Calculated properties

HSE06 ΔSCF on r²SCAN+rVV10 geometries predicts that a surface Ti atom (bonded to 5 O, and to Br of the adsorbate; 1.6 Å below the adsorbate-free surface's top heavy atom; one of 4 alike) beside intact adsorbed HfBr4 on hydroxylated (001) face of anatase-phase TiO2 bearing 4.7 terminal OH groups per square nanometer (surface coverage 0.78 nm⁻²) (remark: its lab check passed, but had no case like this; the real surface's full reconstruction is left out; less sure, as electrons probably drifted into a level that the hole pulls down; less sure for a transition metal in a compound) has a Ti 2p3/2 binding energy shift relative to the substrate peak of -0.56 eV. r²SCAN ΔSCF on r²SCAN+rVV10 geometries gives a surface Ti atom (bonded to 5 N, and to Zn of the adsorbate; 0.1 Å below the adsorbate-free surface's top heavy atom) beside the adsorbed product of the step ZnEt* → Zn* + Et* (earlier: ZnEt2 dissociates at its bond to Et) on pristine TiN(100) (surface coverage 0.86 nm⁻²) (remark: its lab check passed, but had no case like this; the product may have lower forms) a Ti 2p3/2 binding energy shift relative to the substrate peak of 0.05 eV, a Ti 2p3/2 XPS shift due to initial-state effects, measured from the substrate's own peak of 0.08 eV and a final-state relaxation term in BE(Ti 2p3/2) − BE(substrate Ti 2p3/2) of -0.03 eV.